CaPdHg5 (space group P4/mmm), (100) surface / r²SCAN / H₂S adsorption energy ΔE_ads in the molecular state from r2SCAN -0.48 eV